Simulation summary

## Si(100)(2×1)-Br, one Br atop each dimer atom, etch step (*Si)2(*SiBr)SiBr + HBr(g) → (*Si)2SiBr2 + *SiHBr (HBr breaking the Si-Si dimer bond), A = 1.18 nm² per surface cell
transition-state theory on r2SCAN+rVV10 results
remark: this method missed its lab check on barriers
log10 of the reaction rate per free site (s⁻¹) from the gas at 1 Torr and 25 °C: -27.5
log10 of the reaction rate per free site (s⁻¹) from the gas at 1 Torr and 250 °C: -14.6
log10 of the reaction rate per free site (s⁻¹) from the gas at 1 Torr and 600 °C: -7.6
base-10 logarithm of the forward rate constant in s⁻¹ at 25 °C, with the adsorbed state as the initial state: -21.6
base-10 logarithm of the forward rate constant in s⁻¹ at 250 °C, with the adsorbed state as the initial state: -7.6

## SiO2(101) (α-cristobalite, 4.9 single silanols/nm²), reaction O-InMe2* + NH2 → O-InMe(CH2)* + NH3 (hydrogen abstraction by a radical; following O-H* + InMe3 → O-InMe2* + CH4; the grafted In is bonded to one O and one OH of the surface), lateral cell size 1.63 nm²
transition-state theory on r2SCAN+rVV10 results
remark: not checked against measurements; depends by tenths of an eV on whether the radical is hydrogen-bonded; depends on whether the radical takes a hydrogen bond
log10 of the reaction rate per free site (s⁻¹) from the gas phase at 1 Torr and 100 °C: 1.3
log10 of the reaction rate per free site (s⁻¹) from the gas phase at 1 Torr and 200 °C: 1.7
log10 of the reaction rate per free site (s⁻¹) from the gas phase at 1 Torr and 300 °C: 2.0
log10 of the reaction rate per free site (s⁻¹) from the gas phase at 1 Torr and 400 °C: 2.2
log_10 k(100 °C) for barrier crossing by the adsorbed reactant (k in s⁻¹): 7.7
log_10 k(200 °C) for barrier crossing by the adsorbed reactant (k in s⁻¹): 8.6